{"compound": "MgZnTe2", "space_group": "P3m1", "method": "r2SCAN and r2SCAN+rVV10", "largest electro-optic tensor element rij [pm/V]": 2.63, "largest EO figure of merit n³r [pm/V]": 41.9, "maximum electro-optic figure of merit n³r/ε (ε along the field) [pm/V]": 4.73}